crystal  symmetry  system  functional  remark  result
hexagonal Ti3SiC2  #194  vacancy-mediated migration of magnesium, substituting for Si, as a complex with a vacant Si site  PBEsol on r²SCAN geometries  not checked against measurements; activation energies built on it missed their lab check  Em in the (001) plane 1.11 eV; highest transition-state energy among the impurity hops, referenced to the ground-state impurity–vacancy complex 1.11 eV
diffusion of the interstitial F along the Σ11 (113)[1-10] symmetric tilt grain boundary in L12 Al3Sc  -  -  PBEsol  not checked against measurements  energy barrier to migration along [1-10] 0.85 eV; energy barrier to migration along [33-2] 1.19 eV; migration barrier along the easiest direction, referenced to bulk 0.34 eV; migration barrier in the easiest direction minus the bulk's, plus the segregation energy -0.81 eV
diffusion of the pair of substitutional Zn and a vacancy on Si sites along the (131) twin boundary in C54 TiSi2  -  with a the shortest axis and c the longest  PBEsol  not checked against measurements  energy barrier to migration along [10-1] 1.42 eV; activation energy for in-plane migration normal to [10-1] 1.81 eV; migration barrier along the easiest direction, referenced to bulk 0.50 eV; migration barrier in the easiest direction minus the bulk's, plus the segregation energy -1.16 eV
diffusion of the pair of substitutional Sn and a vacancy on Ni sites along the (110) twin boundary in MnP-type NiSi  -  -  r2SCAN  not checked against measurements; the defect's lowest form includes an antisite, and might come apart; a path might leave an antisite behind  energy barrier to migration along [001] 2.57 eV; energy barrier to migration along [1-10] 2.57 eV; migration barrier along the easiest direction, referenced to bulk 0.09 eV; migration barrier in the easiest direction minus the bulk's, plus the segregation energy -1.06 eV
orthorhombic Ni2Si  #62  vacancy-mediated migration of calcium, replacing nickel, paired with a nickel vacancy, b the shortest and c the longest axis  PBEsol on r²SCAN geometries  not checked against measurements; an upper bound; activation energies built on it missed their lab check  activation energy for migration in the [100] direction 1.76 eV; upper-bound activation energy for migration in three dimensions 2.02 eV
diffusion of the pair of substitutional As and a vacancy on Si sites along the Σ9 (221)[1-10] symmetric tilt grain boundary in diamond-cubic Si  -  with charge 0  PBEsol  not checked against measurements  energy barrier to migration along [11-4] 1.41 eV
Zr  P63/mmc  Cd migration by the vacancy mechanism, on Zr's site, paired with a vacancy of Zr  optB86b-vdW on r²SCAN geometries  not checked against measurements  Em in the (001) plane 0.75 eV; upper-bound activation energy for migration in three dimensions 0.81 eV; highest transition-state energy among the impurity hops, referenced to the ground-state impurity–vacancy complex 0.75 eV; Eb(solute–vacancy), with Eb > 0 for attraction 0.06 eV
cubic Nb  #229  silver diffusing interstitially  r2SCAN  not checked against measurements; activation energies built on it missed their lab check  3D migration barrier 0.19 eV